Calculated properties

- Ag4Ba2Ca2F4STe3 (#107): GGA-PBEsol BaCaAg2Te2F2–BaCaAg2S2F2 mixing energy (P4mm endmembers as reference) 19.58 meV/atom